When zb-GaN:Ge with Ge on 6.25% of cation sites and compensating cation vacancies on 2.08% (stress-free, Ga44Ge3N48 SQS supercell, one configuration) is calculated with r2SCAN+rVV10 (remark: not checked against measurements), the lattice constant a is 4.485 Å. When Mg-Si co-doped wurtzite AlN with 12.5% Mg and 12.5% Si on the cation sites (stress-free, Al36Mg6Si6N48 SQS supercell, one configuration) is calculated with r2SCAN+rVV10 (remark: not checked against measurements), the lattice constant a is 3.114 Å and the lattice constant c is 4.981 Å. When aluminum-doped ZrO2 in the polar Pca2_1 phase, Al on 6.25% of cation sites with compensating V_O on 1.56% of O sites ((111) film, +2% epitaxial strain, one Zr30Al2O63 SQS supercell) is calculated with r2SCAN+rVV10 (remark: not checked against measurements; the polar phase is strongly distorted), the lattice constant a is 5.304 Å, the lattice constant b is 5.076 Å and the lattice constant c is 5.087 Å. When a SrTiO3/BaZrO3 superlattice (perovskite structure, (001) orientation) (1 and 1 cation planes in turn, stress-free, space group Pc, pseudocubic axes a ≤ b) is calculated with DFT (LDA) (remark: not checked against measurements), the lattice constant a is 4.009 Å, the lattice constant b is 4.009 Å, the lattice constant c is 4.011 Å, the volume per formula unit is 64.45 Å³, the mean bond angle at the anions that join octahedra is 166.3 degrees and the largest deviation of a cell angle from 90° is 0.2 degrees.